Calculated properties

DD-r²SCAN + one-dimensional multiphonon theory with HSE06 coupling run on β-Ga2O3 (C2/m, monoclinic), potassium replacing gallium, Ga site type: 6 × O at mean 2.00 Å, spin polarization 1 μB at q = -1 and 0 μB at q = -2 (remark: one charge is never the lowest (negative U); such values missed their lab check badly, and real capture can be far faster) finished: direct multiphonon capture cross-section at 300 K (electron capture at charge -1) = 3.3e-24 cm²
r2SCAN run on TaAl3 (I4/mmm), D022 structure, in shear on (110) along [1-10], other stresses relaxed finished: volume change (at 1.4% shear strain) = 0.0 %, volume change (at 3.5% shear strain) = 0.0 %, volume change (at 7% shear strain) = 0.1 %, volume change (at 10.5% shear strain) = 0.3 %, volume change (at 14% shear strain) = 0.5 %
r2SCAN run on amorphous InGaZnO_x (In/Ga/Zn molar ratio 1/4/1), O atom (bonded to 3 Ga; 1.67 Å from the defect) at interstitial H (charge -1; as a hydroxyl; nearest metals Ga at 2.3 Å, Ga at 2.4 Å, Ga at 2.6 Å, Ga at 2.7 Å and Ga at 2.8 Å) (remark: not checked against measurements; a learned potential made the glass; metals trap two of the electrons, and in HSE06 such forms are almost never as stable as charge +1; includes a lasting rearrangement of the glass; without the cell's charged background, about 0.2 eV higher per unit of positive charge; with the core hole its sign may differ) finished: initial-state O 1s binding-energy shift (relative to its element's mean in the defect-free film) = 0.24 eV, initial-state O 1s binding-energy shift (relative to the same atom without the defect) = 0.25 eV
r2SCAN run on Mo atom migration along the coincidence-matched Rh(111)/TiN(111) heterointerface with N-terminated TiN, near-coincidence 16:13 cell, rotated through 13.9°, TiN layer under -0.4% and -0.4% in-plane strain (remark: this method missed its lab check; an idealized interface) finished: activation energy including any defect formation (along [-101]) = 2.48 eV, activation energy including any defect formation (along [1-21]) = 2.48 eV, activation energy in the easiest direction minus the bulk's = -1.45 eV, activation energy in the easiest direction minus the bulk's, plus the segregation energy = -1.92 eV
CCSD(T)//ωB97X-D3(BJ) run on gaseous ScCl2(NEtMe), name: dichloro(ethylmethylamido)scandium (remark: not checked against measurements) finished: vertical ionization energy = 8.89 eV, adiabatic ionization energy (the cation is rearranged) = 8.00 eV, vertical electron affinity = 0.81 eV, adiabatic electron affinity = 1.03 eV, anion vertical detachment energy = 1.24 eV
DD-RSH-CAM run on BN (F-43m, cubic), gold replacing boron finished: distance from the Au atom to its nearest neighbour, N (charge -1) = 1.94 Å, displacement of the Au atom from the lattice site (charge -1) = 0.03 Å, distance from the Au atom to its nearest neighbour, N (charge -2) = 1.96 Å, displacement of the Au atom from the lattice site (charge -2) = 0.01 Å
r²SCAN on r²SCAN+rVV10 geometries run on a free-standing (101) film of 6 cation layers cut from tetragonal (P42/nmc) Hf0.5Zr0.5O2, indexed on a 3.6 × 3.6 × 5.2 Å cell, Hf and Zr in alternate planes, bare, doped with 1 Mg for Hf and 1 O vacancy per 45 Å² cell, dopants in the middle layers (remark: not checked against measurements; includes the doped film's leaving its phase) finished: solution energy (taking up rock-salt MgO and giving off monoclinic HfO2) = 0.080 eV per Mg, magnitude of the change on doping in the vacuum-level step = 0.10 eV
PBEsol on HSE06 geometries run on Si2N2O (Cmc21, orthorhombic), phosphorus replacing silicon neighboring fluorine replacing oxygen, charge +1, spin 1/2, about C1 symmetry, nucleus: O with 2 Si at 1.61 to 1.63 Å, 2.98 Å from the atom with the most spin finished: isotropic ¹⁷O hyperfine coupling a = -4.47 MHz, axial ¹⁷O hyperfine coupling b (A∥ = a + 2b) = -2.80 MHz, quadrupole coupling eQVzz/h of ¹⁷O = -4.88 MHz, net spin on the atom (in its Voronoi cell) = 0.030 electrons
r2SCAN run on grain boundary diffusion of Co along the Σ5 (210)[001] symmetric tilt grain boundary in fcc Rh (remark: this method missed its lab check) finished: energy of the substitutional Co above the most stable state of Co there = 0.00 eV, energy of the pair of substitutional Co and a vacancy on Rh sites above the most stable state of Co there = 1.14 eV, energy of the Co interstitial or interstitialcy above the most stable state of Co there = 0.38 eV
HSE06 run on V_Al near the Al2O3/Al0.25Ga0.75N(0001) interface, 6.0-Å depth in Al0.25Ga0.75N relative to interface 1, (0001) (Ga-polar) Al0.25Ga0.75N face adjoining Al2O3, bonded to 4 N atoms (remark: one site in one model; a metastable level; the defect moves or rebonds away from this site; a broken-symmetry spin state; this method missed its lab check; includes rebonding) finished: vertical level above valence band of Al0.25Ga0.75N (charge +2 to +1) = 2.80 eV, relaxation energy after the vertical transition (charge +2 to +1) = 1.55 eV, mass-weighted displacement ΔQ between the charge states (+2/+1) = 10.9 amu^½ Å
ωB97M-V with measured sublimation enthalpies and rev-vdW-DF2's formation energy of the solid run on the reaction Co(acac)2(g) + Si2H6(g) → CoSi2(s) + 2 CH3CCH(g) + 2 HCHO(g) + 2 CO(g) + 4 H2(g), acac: acetylacetonate (remark: this method missed its lab check) finished: reaction enthalpy at 298 K = 5.43 eV
r2SCAN run on cubic Sc2O3, zinc–vacancy pair moving on the scandium sublattice, path: the lowest for long-range travel, charge -4 (remark: the pair may not be bound; not checked against measurements) finished: migration barrier = 2.33 eV
transition-state theory on rev-vdW-DF2//r²SCAN+rVV10 run on amorphous Ta2O5 with a surface OH concentration of 4.7 per nm², reaction O-H* + O-AlEt2* → (O)2AlEt* + C2H6 (later ligand exchange; following O-H* + AlEt3 → O-AlEt2* + C2H6; the grafted Al is bonded to one O and one OH of the surface), 1.27 nm² supercell (remark: r2SCAN+rVV10 missed its lab check on barriers; one patch of a glass that a learned potential made) finished: log10 of the rate constant of crossing the barrier in s⁻¹ (100 °C) = 1.0, log10 of the rate constant of crossing the barrier in s⁻¹ (200 °C) = 3.4, log10 of the rate constant of crossing the barrier in s⁻¹ (300 °C) = 5.0, log10 of the rate constant of crossing the barrier in s⁻¹ (400 °C) = 6.2
DD-r²SCAN + one-dimensional multiphonon theory with HSE06 coupling run on 4H-SiC, aluminum replacing carbon, C_h site, net magnetic moment 1 μB at q = 0 and 0 μB at q = -1, not the lowest-energy form but a metastable one at q = -1 (remark: the same atoms are lower as another defect; other routes probably dominate; such values missed their lab check badly, and real capture can be far faster) finished: direct multiphonon capture cross-section at 300 K (electron capture at charge 0) = 4.3e-21 cm²
PBEsol on r²SCAN+rVV10 geometries run on slab model of the tetragonal ZrO2 (101) surface (P42/nmc, free-standing, 6 cation layers), planes indexed in a 3.6 Å × 3.6 Å × 5.2 Å cell, no surface passivation, 1 substitutional Ba (Zr site, 2nd cation layer) and 1 vacant O site per 45 Å² cell (remark: not checked against measurements) finished: solution energy (taking up rock-salt BaO and giving off monoclinic ZrO2) = -0.013 eV per Ba, change on doping in the vacuum-level step (face near the dopants minus far face) = -0.51 eV
HSE06 ΔSCF on r²SCAN+rVV10 geometries run on (-111)-oriented monoclinic ZrO2 after surface hydroxylation (4.5 × 10¹⁴ OH/cm² in bridging sites), Si atom (bonded to 3 H and Si) of intact adsorbed Si2H6, adsorbed at an areal density of 0.75/nm² (remark: not checked against measurements; a bond of the surface opens) finished: core-level Si 2p3/2 binding-energy shift (relative to Si bonded to 3 H and Si in gaseous Si2H6) = -2.34 eV
PBEsol at r²SCAN's lattice run on CuAu-I ordered InGaAs2 (P-4m2, tetragonal), indium-site vacancy neighboring silicon replacing gallium, In and Ga in alternate (001) planes (the real alloy is mostly random), charge 0, C1 symmetry, local vibrational mode: the highest of 3 finished: harmonic wavenumber (64-site cell, one k-point) = 341 cm-1
r2SCAN run on amorphous InGaZnO_x (In/Ga/Zn molar ratio 2/1/3), In atom (neighbours O at 2.12, 2.12, 2.15, 2.15, 2.20 and 2.30 Å; nearest metal Zn at 3.02 Å; 2.78 Å from the defect) at interstitial H (charge +1; as a hydroxyl; nearest metals In at 2.5 Å, Zn at 2.6 Å, In at 2.6 Å, Zn at 2.7 Å and Zn at 2.8 Å) (remark: not checked against measurements; a learned potential made the glass; without the cell's charged background, about 0.2 eV higher per unit of positive charge; with the core hole its sign may differ) finished: initial-state In 1s binding-energy shift (relative to its element's mean in the defect-free film) = -0.05 eV, initial-state In 1s binding-energy shift (relative to the same atom without the defect) = 0.29 eV
r²SCAN+rVV10 run on SiO2(101) (α-cristobalite, 4.9 single silanols/nm²), reaction O-H* + AlH3(NMe3) → O-AlH2(NMe3)* + H2 (first ligand exchange), cell area 1.63 nm² (remark: not checked against measurements) finished: adsorption energy before reaction (negative if bound) = -0.78 eV, reaction energy (from the separated reactants to the separated products) = -2.03 eV, reaction energy (from the separated reactants to the separated products, at the best site found) = -2.16 eV, reaction energy (from the separated reactants to the adsorbed products, before desorption) = -2.10 eV, desorption energy of the gaseous product = 0.07 eV
LAK run on Sr on Hf's site in a stack of monoclinic HfO2(010) between Mo(110) electrodes with 5.6 more O per nm², 2.9 Å from the electrode's outer plane at interface 1, at a site bonded to 7 O, 9.4×10¹³ per cm² (remark: one site in one model; only its sign was checked against measurements) finished: shift of the electron barrier (positive if the effective work function rises) = 0.27 eV
r²SCAN with HSE06 band edges run on HfSiO4 (I41/amd), Ag on Si's site, with the pure elements as reservoirs (remark: not converged with the cell's size; not checked against measurements) finished: formation energy with Fermi level in mid gap = 10.89 eV, most stable charge with Fermi level in mid gap = -2 e
CCSD(T) with measured sublimation enthalpies run on reaction Ir(hfac)(CO)2(g) + 10 O3(g) + 5/2 H2(g) → Ir(s) + 7 CO2(g) + 10 O2(g) + 6 HF(g), hfac: hexafluoroacetylacetonate finished: reaction enthalpy at 298 K = -41.31 eV
ωB97X-D3(BJ) run on gas-phase ligand exchange MoH2(EtCp)2 + Zn(C2H5)2 → MoH(C2H5)(EtCp)2 + ZnH(C2H5) finished: Mo-H distance (reacting bond in the first reactant) = 1.67 Å, Mo-H Mayer bond order (reacting bond in the first reactant) = 0.84, Hirshfeld charge on the Mo in the first reactant = 0.35 e, Zn-C distance (reacting bond in the second reactant) = 1.96 Å, Zn-C Mayer bond order (reacting bond in the second reactant) = 0.97, Hirshfeld charge on the Zn in the second reactant = 0.48 e
PBEsol run on Sn_2 cluster on β-Si3N4(10-10) with 4.5 NH2 and 4.5 NH groups per nm², before reaction with the surface (remark: the same calculation in r2SCAN+rVV10 missed its lab check; may include a change of the surface itself) finished: energy of the heaped or upright form less the flat-lying form = 0.72 eV
HSE06 run on substitutional Al on the Si site near the interface of SiO2 on the polar faces of Al0.25Ga0.75N, a-SiO2/Al0.25Ga0.75N(000-1) N-face, interface 2, 1.9 Å into the a-SiO2, site bonded to 1 N and 3 O (remark: one site in one model) finished: net spin moment (charge state +1) = 0.00 μB, length of the Al atom's shortest bond, to O (charge state +1) = 1.674 Å, intrinsic atomic orbital (IAO) charge of the Al atom (charge state +1) = 1.36 e
HSE06 run on AlN, scandium replacing aluminum neighboring calcium replacing aluminum, charge +1, spin 1, about Cs symmetry, nucleus: Sc with 4 N at 2.02 to 2.08 Å, part of the defect, 4.7 Å from the atom with the most spin (remark: not checked against measurements) finished: quadrupole coupling eQVzz/h of ⁴⁵Sc = -12.8 MHz, field-gradient asymmetry η = 0.55
rev-vdW-DF2 run on AlFI on Al-terminated ZrAl3(110) with the ZrAl₃-type (D0₂₃) structure finished: shortest bond from adsorbate Al to surface Zr = 2.72 Å, shortest bond from adsorbate Al to surface Al = 2.80 Å, shortest bond from adsorbate F to surface Al = 1.93 Å, Al-F bond length within the adsorbate = 1.83 Å, Al-I bond length within the adsorbate = 2.53 Å
harmonic transition-state theory on r²SCAN+rVV10//rev-vdW-DF2 run on HfI4* + SiCl3* → HfI3* + SiCl3I* on the Si-terminated HfSi(210) surface, Miller indices referred to axes b < c < a (remark: the same calculation in rev-vdW-DF2 missed its lab check on barriers; an adsorbate has partly split; close to its periodic image, so may depend on the cell's size; the barrier may be too low, as DFT didn't follow the whole path; a much lower path may exist) finished: log10 of the backward rate constant in s⁻¹ (300 °C, per site at unit coverages) = 5.3
r²SCAN on r²SCAN+rVV10 geometries run on hydroxylated m-HfO2(-111) surface with terminal OH, bridging OH and H2O coverages of 2.3, 2.3 and 2.3 nm⁻², F atom (bonded to Hf of the surface; accepting 2 H bonds from O) of reacted HF (split into F (on Hf) and H (on O)), adsorbed at an areal density of 0.76/nm² (remark: other products may be lower) finished: Bader charge of F (ground state) = -0.79 e, Bader charge of F (with the core hole, counting its charge) = -0.02 e, adsorbate's gain of Bader electrons with the core hole (which overstates the charge transfer) = 0.23
optB88-vdW on rev-vdW-DF2 geometries run on bare Ti(0001), ordered monolayer of the thiol C10H5F17S (R-SH → RS* + ½ H2, R = 1H,1H,2H,2H-perfluorodecyl), 2.25 molecules per nm², 1 per cell (remark: not checked against measurements; r2SCAN+rVV10's magnetism here may be an artefact; without spin, though the layer may be magnetic) finished: reaction energy per molecule (from the uncoated surface and the gas, negative if favourable) = -4.05 eV
HSE06 run on Al8SbAs7 (F-43m, cubic), iron at an interstitial site, chemically ordered alloy (remark: a lower state may be missing; a charge may not be stable; this method missed its lab check) finished: highest stable charge = 2 e
DD-PBE0 on HSE06 geometries run on GaAs, zinc replacing gallium neighboring silicon replacing arsenic, charge -1, spin 1/2, about C3v symmetry, nucleus: As with 4 Ga at 2.45 to 2.46 Å, 8.05 Å from the atom with the most spin, mean of 3 alike (remark: the isotropic part lacks core polarization) finished: isotropic ⁷⁵As hyperfine coupling a = 7.44 MHz, axial ⁷⁵As hyperfine coupling b (A∥ = a + 2b) = 5.17 MHz